Computed values

[r²SCAN] Ba3InTa4O12 (Im-3m): spectral width of the transparent region above the lowest plasmon frequency = 2.89 eV, spectral width of the hyperbolic region = 0.00 eV, CIE 1976 a,b chroma = 44, CIELAB L* = 24, CIELAB red–green component = 41, b* = -14
[r2SCAN+rVV10] LiMg4Pd4GeSb3 (R3m): spectral width of the transparent region above the lowest plasmon frequency = 0.00 eV, spectral width of the hyperbolic region = 0.00 eV, CIE 1976 a,b chroma = 50, CIELAB L* = 49, CIELAB red–green component = 45, b* = -22
[r²SCAN] Ba2SrC6F5 (P-6m2): spectral width of the transparent region above the lowest plasmon frequency = 1.43 eV, spectral width of the hyperbolic region = 1.88 eV, CIE 1976 a,b chroma = 75, CIELAB L* = 60, CIELAB red–green component = 34, b* = 67
[r²SCAN] SrLaC4 (Imma): spectral width of the transparent region above the lowest plasmon frequency = 0.33 eV, spectral width of the hyperbolic region = 0.12 eV, CIE 1976 a,b chroma = 47, CIELAB L* = 38, CIELAB red–green component = 45, b* = 14